First-principles data

| Compound | Symmetry | Case | Functional | Result |
|---|---|---|---|---|
| Sr2MgAu4In3 | C222 | Li substituting for Au (site 1 of 3), 1 in 12 | r2SCAN+SOC | mean density of states in a window of roughly ±0.4 eV centred on EF 0.479 states/eV per atom |
| spinel TiS₂ | - | calcium dopant on a titanium site (Ca_{Ti}), 1 out of 16 | r2SCAN+SOC | substitution energy 1.70 eV |